Simulation summary

Compound; Case; Functional; Remark; Mean cation Bader charge in cation plane 1 [e]; Mean cation Bader charge in cation plane 2 [e]; Mean cation Bader charge in cation plane 3 [e]; Mean cation Bader charge in cation plane 4 [e]; Mean cation Bader charge in cation plane 5 [e]; Mean cation Bader charge in cation plane 6 [e]
a shorted capacitor of tetragonal (P4mm) BaTiO3 (001) between Ru(0001) electrodes; 11 cation planes thick, ending in BaO, hcp Ru strained to fit the film, single domain, planes counted from the interface that the polarization points away from; r2SCAN+rVV10; "not checked against measurements; an interface reacted"; 1.51; 2.24; 1.56; 2.28; 1.56; 2.28
wurtzite-phase Zn₀.₆₇Mg₀.₃₃O (0001) layer between two grounded Al-terminated RhAl (001) contacts; 8 cation planes thick, ordered alloy with zigzag chains of the rarer cation, CsCl-type RhAl strained to fit the film, single domain, planes counted from the interface that the polarization points away from; r2SCAN+rVV10; "not checked against measurements; the electrode is strained by up to 5.8%; an interface reacted"; 1.28; 1.39; 1.40; 1.40; 1.40; 1.40
ferroelectric orthorhombic (Pca2_1) Hf₀.₅Zr₀.₅O₂(111) sandwiched between short-circuited Rh(111) electrodes; 6 cation planes thick, ordered alloy, fcc Rh strained to fit the film, abrupt single-domain model, polarization counted from cubic fluorite, with 1/2 O removed and 1/2 F added for each outermost cation at its top interface, polarized away from the top interface, planes counted from the interface that the polarization points away from; r2SCAN+rVV10; not checked against measurements; 2.58; 2.67; 2.67; 2.67; 2.67; 2.53
w-Al₀.₆₇Sc₀.₃₃N(0001) capacitor (W(110) electrodes, shorted, V = 0); 8 cation planes thick, ordered alloy with zigzag chains of the rarer cation, bcc W strained to fit the film, abrupt single-domain model, with 2/3 N added for each outermost cation at its top interface, polarized away from the top interface, planes counted from the interface that the polarization points away from; r2SCAN+rVV10; "not checked against measurements; an electrode reconstructed"; 2.23; 2.23; 2.23; 2.23; 2.23; 2.23
ferroelectric orthorhombic (Pca2_1) Hf₀.₅Zr₀.₅O₂(001) sandwiched between short-circuited Ni(001) electrodes; 6 cation planes thick, ordered alloy, fcc Ni strained to fit the film, abrupt single-domain model, polarization counted from cubic fluorite, planes counted from the interface that the polarization points away from; r2SCAN+rVV10; not checked against measurements; 2.58; 2.67; 2.67; 2.67; 2.67; 2.41
(001)-oriented polar orthorhombic Hf₀.₅Zr₀.₅O₂ (space group Pca2_1) between short-circuited (110)-oriented molybdenum electrodes; 8 cation planes thick, ordered alloy, bcc Mo strained to fit the film, abrupt single-domain model, polarization counted from cubic fluorite, polarized from bottom to top, with one added H atom between cation planes 2 and 3 from the bottom, one per 79 Å², neutral cell, planes counted from the interface that the polarization points away from; r2SCAN+rVV10; not checked against measurements; 2.42; 2.66; 2.67; 2.67; 2.67; 2.67
polar o-phase (Pca21) Hf₀.₅Zr₀.₅O₂ (001) layer between two grounded Si-terminated CoSi₂ (001) contacts; 8 cation planes thick, ordered alloy, fluorite-type CoSi2 strained to fit the film, abrupt single-domain model, polarization counted from cubic fluorite, with 1/2 F added for each outermost cation at its top interface, polarized toward the top interface, planes counted from the interface that the polarization points away from; r2SCAN+rVV10; "not checked against measurements; the electrode is strained by up to 5.1%"; 2.58; 2.67; 2.67; 2.67; 2.67; 2.67
shorted metal-ferroelectric-metal structure of Pca2_1 Hf₀.₅Zr₀.₅O₂(001) with Ti-terminated TiN(111) as top and bottom electrodes; 8 cation planes thick, ordered alloy, rock-salt TiN strained to fit the film, abrupt single-domain model, polarization counted from cubic fluorite, polarized from bottom to top, with one added H atom between cation planes 6 and 7 from the bottom, one per 79 Å², neutral cell, planes counted from the interface that the polarization points away from; r2SCAN+rVV10; "not checked against measurements; the film became distorted at an interface"; 2.19; 2.67; 2.67; 2.67; 2.67; 2.66